According to GLLB-SC, TlSe-type thallium indium ditelluride has a computed minimum direct gap minus fundamental gap from GLLB-SC of 0.29 eV. At the GLLB-SC level, YAlTe3 in Cmc21 shows a computed minimum direct gap minus fundamental gap from GLLB-SC of 0.00 eV.